rev-vdW-DF2 predicts that a 2D slab of zinc metastannate (ZnSnO3) (2L, parallel orientation, O eclipsing O) (remark: doubtful) has a work function Φ of 5.7 eV.